formula & theory & reactant P-Cl distance to the leaving group [Å] & total Wiberg-Mayer bond order to the leaving ligand & relaxed bond force constant k_relaxed for the bond that dissociates [N/m] & Σq_Bader over the atoms of the leaving ligand, reactant state [e] & De (frozen fragment geometries) [kJ mol⁻¹] \\
\hline
gas-phase reaction PCl → P + Cl & PBE0-D3(BJ) & 2.015 & 1.21 & 302 & -0.58 & 343 \\